First-principles data

When Si–N bond cleavage in Si(NH₂)₃-N(CH₃)SiH₃ (a cluster model of SiCN) by HF in aqueous solution (3 additional explicit water molecules, 1 M etchant, associative mechanism) is calculated with PBE0-D3(BJ)/SMD//B3LYP-D4 (remark: this method missed its lab check; the change with temperature is unreliable; probably overstates the barrier, as another protonated group would leave first; ωB97M-V's Si-N barriers are far below those from measured etch rates), the log10 of the Eyring rate per bond in s⁻¹ (80 °C, 1 mol/L of etchant) is 6.4.

We ran rev-vdW-DF2 on the bimolecular surface reaction of MoO₂Br₂ and BH₂ adsorbates to MoO₂Br and BH₂Br adsorbates on the (110) face of molybdenum (remark: this method missed its lab check) and found that its activation barrier from the separately adsorbed reactants is 1.07 eV.

When wurtzite AlN with 50% Sc on the cation sublattice ((0001) film, +2% biaxial strain, one Al₂₄Sc₂₄N₄₈ SQS) is calculated with HSE06 on r2SCAN+rVV10 geometries (remark: this method missed its lab check), the computed band gap (counting any defect levels) is 2.7 eV.

We ran r2SCAN on an O atom (bonded to 1 In and 2 Ga at 1.85 to 2.13 Å) in amorphous In-Ga-Zn-O (In:Ga:Zn = 1:1:2) (quenched structure 1, no defects) (remark: such values missed their lab check; a learned potential made the glass) and found that its quadrupole coupling C_Q of ¹⁷O is 5.32 MHz and its field-gradient asymmetry η is 0.27.

We ran PBEsol ΔSCF on HSE06 geometries on an O atom (bonded to 2 Ga at 1.92 to 1.93 Å and 2 Zn at 1.97 to 2.01 Å; 3.5 Å into the amorphous InGaZnO4 from the interface) in a stack of a-Al₂O₃ on a-InGaZnO₄ (remark: atoms' shifts narrowly missed their lab check; one small model of the interface) and found that its core-level O 1s binding-energy shift (relative to the mean line inside the amorphous InGaZnO4) is 1.32 eV, its initial-state part of the O 1s shift (relative to the mean line inside the amorphous InGaZnO4) is 1.04 eV and its final-state (screening) part of the O 1s shift (relative to the mean line inside the amorphous InGaZnO4) is 0.28 eV.

When antipolar orthorhombic Pbca ZrO₂ with a tin cation fraction of 3.12% (σ = 0, single SQS configuration, Zr₃₁SnO₆₄) is calculated with r2SCAN+rVV10, the volume per cation site is 33.61 Å³.

We ran PBE0-D3(BJ) on gaseous InCl3(NH3) and found that its In-Cl distance (centre to ligand) is 2.329 Å, its In-N distance (centre to ligand) is 2.284 Å, its intrinsic atomic orbital charge on the central In is 0.98 e and its Bader charge on the central In is 1.67 e.

When gaseous TiCpF3⁻ (doublet, anion of: (cyclopentadienyl)trifluorotitanium) is calculated with ωB97X-D3(BJ), the lowest Hirshfeld spin population on one F atom is 0.02 and the highest Hirshfeld spin population on one F atom is 0.04.

We ran transition-state theory on optB88-vdW//r2SCAN+rVV10 on the reaction Ru(chd)(CO)3 → Ru(chd)(CO)2* + CO* (Ru(chd)(CO)3 = tricarbonyl(1,3-cyclohexadiene)ruthenium) at a full inhibitor layer of (dimethylamino)trimethylsilane (bound by SiMe3(NMe2) → SiC5H14N* + ½ H2; 1.9 per nm²), less one molecule per cell, on Ru(0001) (clean surface) (surface cell area 1.57 nm², p = 10 Pa) (remark: not checked against measurements; the inhibitors move aside, over an unknown barrier; with estimated vibrations) and found that its log10 of the rate constant of the reaction from the adsorbed state in s⁻¹ (250 °C) is 11.9.

When the gas-phase dissociative ionization e⁻ + Mo(NtBu)(NMe2) → Mo(NtBu)⁺ + NMe2 + 2 e⁻ is calculated with r2SCAN-D4//ωB97X-D3(BJ) (remark: not checked against measurements), the thermochemical threshold energy at 0 K is 9.33 eV.

When the gas-phase dissociation AlH(NEt2) → AlH + NEt2 is calculated with CCSD(T)//ωB97X-D3(BJ) (remark: not checked against measurements), the bond dissociation energy at 0 K is 2.45 eV.

When one Li atom on free-standing pristine monolayer 1T-PtS2 is calculated with HSE06+rVV10 on r2SCAN+rVV10 geometries (remark: the same calculation in r2SCAN+rVV10 missed its lab check), the binding energy (at its deepest site, against the free atom, positive if bound) is 2.10 eV and the energy relative to the free atom (at the transition state for passing through) is 0.48 eV.

We ran scalar-relativistic ωB97M-V on an isolated neutral Be–Pb atom pair (vs. Ecm, classical scattering on the repulsive part of V(r), lowest state found) (remark: not checked against measurements) and found that its momentum-transfer cross section (at 100 eV) is 2.76 Å², its momentum-transfer cross section (at 300 eV) is 1.53 Å², its momentum-transfer cross section (at 1000 eV) is 0.698 Å² and its momentum-transfer cross section (at 3000 eV) is 0.304 Å².

We ran RPBE on an O vacancy near the interface of SiO2 on the polar faces of GaN (3.0 Å into the amorphous SiO2 from interface 1, the Ga face, (0001), of GaN against SiO2, total charge 0, reaction: Si-Si + H2 → Si-H + H-Si) (remark: one path at one site in one model; may include a change elsewhere in the stack; not checked against measurements) and found that its energy of the initial state relative to the neutral site alone and H2 in the gas is 0.33 eV, its energy of the transition state relative to the neutral site alone and H2 in the gas is 2.87 eV and its energy of the final state relative to the neutral site alone and H2 in the gas is 0.45 eV.

When substitutional N on the O site in amorphous In-Zn-O (In:Zn = 1:5) (at an O site with original Zn–O bonds of 2.00 and 2.11 Å and In–O bonds of 2.15 and 2.21 Å) is calculated with HSE06 (remark: a learned potential made the glass; not checked against measurements, and a related check on crystals missed; the RPA puts such levels lower in energy; one site in one model), the transition level below conduction band (+1/-1) is 0.37 eV.

When P2 adsorbate on Ni-terminated δ-Ni₂Si(100) (lattice axes b < a < c) is calculated with r2SCAN+rVV10//rev-vdW-DF2 (remark: the same calculation in rev-vdW-DF2 missed its lab check), the formation energy (against PH3(g) and H2(g)) is -2.21 eV.